DFT results

| Formula | Space group | Case | Theory | Theoretical VBM–CBM gap [eV] |
|---|---|---|---|---|
| PdPtSi2 | Pmn21 | ε_biax = +1% in the (001) plane | rSCAN | 0.00 |